Calculated properties

| Formula | Space group | Case | Theory | Remark | Result |
|---|---|---|---|---|---|
| tetragonal InNi5V | P4/mmm | Zn_Ni defect (10-fold site), 1 out of 20 | OFR2 | doubtful: it includes the strain energy of another functional's geometry | ΔE_sub 0.50 eV |
| Sb2SeTe2 | P-1 | sheet, 2 layers | DFT-LDA | - | VBM depth below vacuum 5.18 eV |